Simulation summary

Mg2HfIn (P4/mmm, #123), neutral antisite In on the Mg sublattice, 32-atom cell, from the pure elements; OFR2 (remark: doubtful: it includes the strain energy of another functional's geometry); defect formation enthalpy ΔHf -0.47 eV
Pd6CuGa (P4/mmm, #123), neutral interstitial C, 32-atom cell, from the pure elements; r2SCAN meta-GGA; defect formation enthalpy ΔHf 1.66 eV
YFeC (P4_2/mmc, #131), neutral vacant Y site, 24-atom cell, from the pure elements; DFT (PBEsol); defect formation enthalpy ΔHf 5.98 eV
NaLiSn2Br6 (R3, #146), neutral antisite Na on the Sn sublattice (site 1 of 2), 30-atom cell, from the pure elements; HSE06 hybrid DFT (remark: doubtful: it includes the strain energy of another functional's geometry); defect formation enthalpy ΔHf -1.10 eV
Sn2Pt3SSe9 (P3m1), neutral Se vacancy (site 3 of 9), 45-atom cell, from the pure elements; MACE-MPA-0+D3(BJ) (machine-learned potential); defect formation enthalpy ΔHf 2.09 eV
CsTiO6I (P312, #149), neutral vacant O site, 27-atom cell, from the pure elements; DFT (PBEsol); defect formation enthalpy ΔHf 1.35 eV
HfZr2TaSe8 (C2/m, #12), neutral native Zr interstitial, 24-atom cell, from the pure elements; rVV10; defect formation enthalpy ΔHf -1.41 eV
Y4SiPTe2 (P2/m, #10), neutral vacant Te site (site 1 of 2), 32-atom cell, from the pure elements; PET-OMat-S (machine-learned potential); defect formation enthalpy ΔHf 3.63 eV
Cu7BiO12 (Im-3, #204), neutral interstitial C, 40-atom cell, from the pure elements; MACE-MPA-0 (machine-learned potential); defect formation enthalpy ΔHf -1.35 eV
Mo6PtGa (Pm-3, #200), neutral vacant Mo site, 32-atom cell, from the pure elements; HSE06 hybrid DFT (remark: doubtful: it includes the strain energy of another functional's geometry); defect formation enthalpy ΔHf 3.37 eV
CsRbMgSn (Amm2, #38), neutral antisite Mg on the Sn sublattice (site 1 of 2), 32-atom cell, from the pure elements; SevenNet-0 (machine-learned potential); defect formation enthalpy ΔHf 1.46 eV
Hf2TiSnS8 (P3m1, #156), neutral antisite Sn on the Hf sublattice (site 2 of 2), 36-atom cell, from the pure elements; r²SCAN+D3(BJ); defect formation enthalpy ΔHf 4.43 eV
W2Mo3S9Se, neutral vacant S site (site 8 of 9) in a sheet, 30-atom cell, from the pure elements; PET-OMat-S (machine-learned potential); defect formation enthalpy ΔHf 2.93 eV
VNi2Ga (P6_3/mmc, #194), neutral interstitial N, 32-atom cell, from the pure elements; BEEF-vdW (remark: doubtful: it includes the strain energy of another functional's geometry); defect formation enthalpy ΔHf 0.05 eV
Al6N3P2As (Pm), neutral N-on-P antisite (site 1 of 2), 24-atom cell, from the pure elements; DFT (PBEsol); defect formation enthalpy ΔHf -0.78 eV
YSc2N3 (P-3m1, #164), neutral vacant N site (next to 6 Sc), 24-atom cell, from the pure elements; DFT (PBEsol); defect formation enthalpy ΔHf 3.55 eV
Y6ScGaN8 (R-3m), neutral Y interstitial, 48-atom cell, from the pure elements; HSE06 hybrid DFT; defect formation enthalpy ΔHf 6.96 eV
Hf8C4N3 (C2/m, #12), neutral vacant Hf site (next to 2 C and 3 N), 30-atom cell, from the pure elements; r²SCAN+D3(BJ); defect formation enthalpy ΔHf 4.62 eV
Mn2Au9Ag (P4/mmm, #123), neutral interstitial H, 24-atom cell, from the pure elements; MACE-MPA-0 (machine-learned potential) (remark: not the ground state); defect formation enthalpy ΔHf 0.76 eV
LaScPd6 (P4/mmm, #123), neutral vacant La site, 32-atom cell, from the pure elements; r²SCAN+SOC; defect formation enthalpy ΔHf 4.78 eV
Sc7Ga3N2 (Cmmm), neutral Ga vacancy (next to 2 Ga and 10 Sc), 24-atom cell, from the pure elements; OFR2 (remark: doubtful: it includes the strain energy of another functional's geometry); defect formation enthalpy ΔHf 2.87 eV
TaWIr6 (P4/mmm, #123), neutral vacant Ir site (site 2 of 2), 32-atom cell, from the pure elements; HSE06 hybrid DFT (remark: doubtful: it includes the strain energy of another functional's geometry); defect formation enthalpy ΔHf 3.25 eV
HfPtAl (P31m, #157), neutral vacant Al site, 27-atom cell, from the pure elements; HSE06 hybrid DFT (remark: doubtful: it includes the strain energy of another functional's geometry); defect formation enthalpy ΔHf 2.80 eV
TaNi3 (Pm-3n), neutral Ta-on-Ni antisite, 32-atom cell, Ni-rich; HSE06 hybrid DFT (remark: doubtful: it includes the strain energy of another functional's geometry); defect formation enthalpy ΔHf 1.88 eV